Calculated properties

Hf₀.₇₅Zr₀.₂₅O₂ in the tetragonal P42/nmc structure with Ga replacing 6.25% of the cations, charge-balanced by vacancies on 1.56% of the O sites, fully relaxed, single Hf₂₃Zr₇Ga₂O₆₃ SQS / r2SCAN+rVV10 (remark: this method missed its lab check; the tetragonal cell is distorted, and is tetragonal only on average) / energy difference from the polar Pca2_1 phase, E − E(Pca2_1) 22.4 meV per formula unit
bare aluminum (111) substrate, band of the rock of CH3 bonded to N (the 3rd highest in wavenumber of 3 such; one mode per cell) at the reacting site before the step SiMe3* → SiMe2* + Me* (earlier: SiMe3(NMe2) dissociates at its bond to NMe2), cell area 1.1 nm² / r2SCAN+rVV10 (remark: not checked against measurements) / surface-normal component of the infrared intensity per cell 0.0 km/mol
diamond(100)-(2×1), with one F on each dimer atom, etch step (*C)2(*CF)CF + F(g) → (*C)2CF2 + *CF• (F• breaking the C-C dimer bond), 1.01 nm² cell / HSE06-D3(BJ)//r2SCAN+rVV10 with a CCSD(T) cluster correction (remark: not checked against measurements) / adsorption energy before reaction (negative if bound) 0.02 eV / energy of reaction, separated reactants to product 1.63 eV
reaction H₂* + Cl* → HCl* + H* on Al/Rh-terminated RhAl(110) precovered with 6.9 Cl per nm², surface cell area 1.01 nm² / harmonic transition-state theory on RPBE//rev-vdW-DF2 / log10 of the forward reaction rate per site in s⁻¹ at unit coverages and 200 °C 2.9 / log10 of the forward reaction rate per site in s⁻¹ at unit coverages and 300 °C 4.6 / log10 of the forward reaction rate per site in s⁻¹ at unit coverages and 400 °C 5.9
CrF₃(011̄2) at its fivefold site, reaction Cr(hfac)* + F* + Hhfac(g) → Cr(hfac)2* + HF(g) at a top Cr atom (originally bonded to 5 F), 1.27 nm² surface cell / r2SCAN+rVV10 (remark: not checked against measurements; a state may be metastable) / reaction energy of the ligand's uptake 0.25 eV
amorphous Al₂O₃ slab carrying 7.2 F atoms per nm² of surface, etch step *AlF + *O + HF(g) + HF(g) → *AlF-F + *O-H + HF(g) (HF splitting its H-F bond over AlF and O, with a second HF as the proton's relay), site of one Al bound at the start to F at 1.78 Å plus O at 1.80, 1.88, 1.88 and 1.88 Å, in a 1.11 nm² cell / transition-state theory on r2SCAN+rVV10 (remark: not checked against measurements; a higher saddle may lie on the way; a lower path may exist; one patch of a glass that a learned potential made; one site of one small amorphous model; the products lie above the transition state; the surface is metastable, as it has a lower form) / log base 10 of the per-second reaction rate constant of the adsorbed species at 25 °C 4.2 / log base 10 of the per-second reaction rate constant of the adsorbed species at 250 °C 7.8 / log base 10 of the per-second reaction rate constant of the adsorbed species at 600 °C 9.7
Si(100)-(2×1), with one Cl on each dimer atom, etch step Cl2(g) → Cl (on the site's neighbour Si and the site's own Sn) + Cl (on the site's own Sn), with the surface's Si-Sn (the named bond) parted (the first reaction of Cl2 near the Sn-Si back bond of (*Si)2SnCl2; once the site has reacted with 1 Cl2; Sn in place of the reacting Si atom), 1.18 nm² cell / RPBE//r2SCAN+rVV10 (remark: not checked against measurements; includes the strain of a crowded layer) / reactant adsorption energy (negative if bound) 0.10 eV / relative energy of the product (separated reactants = 0) -0.88 eV
reaction Ir(hfac)(CO)2* → Ir(CO)2* + hfac* on Ir(211) precovered with 7.7 NH per nm², 1.82 nm² cell, hfac: hexafluoroacetylacetonate / r2SCAN+rVV10//rev-vdW-DF2 (remark: the same calculation in rev-vdW-DF2 missed its lab check on clean surfaces' barriers; the barrier may be far too high, as the path may not begin at the reactant's lowest pose; DFT didn't follow the whole path; it binds differently on the clean surface) / ΔΔE_TS (covered − clean, each vs. gas phase) 3.40 eV
otherwise clean GaSb(110), reaction PHC(CH3)3* → PH* + H* + CH2C(CH3)2(g) (β-hydride elimination; the group's β H atom goes to a surface Sb atom that is three or more bonds from its site) at two bonded surface atoms (Ga-PHC(CH3)3 and Sb-H), 1.58 nm² cell / transition-state theory on RPBE//r2SCAN+rVV10 (remark: not checked against measurements; a lower path may exist; the products lie above the transition state) / lg(k/s⁻¹), path start → TS, at 400 °C -4.0 / lg(k/s⁻¹), path start → TS, at 550 °C -0.6 / lg(k/s⁻¹), path start → TS, at 700 °C 1.8
bare ruthenium (0001) substrate, band of the O-C stretch of CH3 bonded to O (one mode per cell) at the reacting site before the step OMe* → H2C=O* + H* (earlier: OMe is adsorbed alone), cell area 1.0 nm² / rev-vdW-DF2 (remark: such values missed their lab check in r2SCAN+rVV10) / harmonic frequency ω 971 cm-1
monolayer MoS2, with one top S in 16 missing, etch step CH3F(g) → CH3 (near the surface, with no covalent bond to it) + F (on 2 Mo) (CH3F breaking its C-F bond), 1.40 nm² cell / transition-state theory on r2SCAN+rVV10 (remark: not checked against measurements) / log10 of the elementary-step rate per free surface site in s⁻¹ from the gas at p = 1 Torr and T = 25 °C -8.6 / log10 of the elementary-step rate per free surface site in s⁻¹ from the gas at p = 1 Torr and T = 250 °C -3.5 / log10 of the elementary-step rate per free surface site in s⁻¹ from the gas at p = 1 Torr and T = 600 °C -0.5 / log base 10 of the per-second reaction rate constant of the adsorbed species at 25 °C -3.3 / log base 10 of the per-second reaction rate constant of the adsorbed species at 250 °C 3.1 / log base 10 of the per-second reaction rate constant of the adsorbed species at 600 °C 6.6
reaction ZrCpCl3* → ZrCl3* + (Cp)* on Al-terminated D023-ZrAl3(110) / harmonic transition-state theory on rev-vdW-DF2 (remark: this method missed its lab check on barriers; DFT didn't follow the whole path) / log10 of the forward rate constant in s⁻¹ at 200 °C 0.5 / log10 of the forward rate constant in s⁻¹ at 300 °C 2.8 / log10 of the forward rate constant in s⁻¹ at 400 °C 4.4 / log10 of the reverse rate constant in s⁻¹ at 300 °C, per site at unit coverages 5.5 / log10 of the reaction probability per incident gas molecule at 300 °C -1.8